At the HSE06-D3(BJ)//r2SCAN+rVV10 level, the reaction N-H* + Ti(NMe2)4 → N-Ti(NMe2)3* + HNMe2 (first ligand exchange) on Si(100)-(2×1), with one NH2 and one H on each dimer, and every NH2 on the same side of the row (1.18 nm² cell) (remark: its k-points omit Γ, so the gap may be too wide) shows a lowest unoccupied level of the slab (after the step, with any gaseous product gone, relative to vacuum) of -2.40 eV.

According to r2SCAN+rVV10, the etch step (*Ge)SiH(OH)2 + HF(g) → *GeH + SiHF(OH)2(g) (HF breaking the last Si-Ge back bond) on (111) surface of germanium with every outermost atom terminated by a single hydrogen atom (simulation cell of 1.25 nm²) (remark: its k-points omit Γ, so the gap may be too wide) has a lowest unoccupied level of the slab (after the step, with any gaseous product gone, relative to vacuum) of -3.21 eV.

According to HSE06-D3(BJ)//r2SCAN+rVV10, the reaction O-Zr(NEtMe)3* → O-ZrH(NEtMe)2* + MeN=CHMe (β-hydride elimination; following O-H* + Zr(NEtMe)4 → O-Zr(NEtMe)3* + HNEtMe; the grafted Zr is bonded to one O and one OH of the surface) on α-cristobalite SiO2(101) with a single-silanol surface concentration of 4.9 × 10¹⁴ cm⁻² (in-plane supercell area of 1.63 nm²) has a lowest unoccupied level of the slab (after the step, with any gaseous product gone, relative to vacuum) of -1.44 eV.